Calculated properties

tetragonal Sr3Cu2O6 (I4/mmm, tetragonal) | r2SCAN meta-GGA | bulk modulus 117 GPa
(1 2 1)-oriented orthorhombic Zr3Mn4Ge4 surface (Immm, orthorhombic) | r2SCAN meta-GGA (remark: on (121), N next to Mn and Zr, H to Zr) | barrier to splitting adsorbed NH3 in r2SCAN 0.96 eV | transition-state energy for splitting NH3 in r2SCAN -0.288 eV
monoclinic Sc3SbSe2 (C2/c, monoclinic) | r2SCAN+rVV10 | energy of the cheapest swap of two unlike atoms 6.97 eV
(3 1 1)-oriented triclinic Ag16TiGe7O24 surface (P1, triclinic) | r2SCAN meta-GGA | surface energy 0.62 J/m²